First-principles data

1. fluorine diffusion along the Σ=13 (510)[001] symmetric tilt boundary of body-centred cubic W: r2SCAN (remark: this method missed its lab check) solute segregation energy from the preferred site in bulk tungsten (negative for binding) -3.71 eV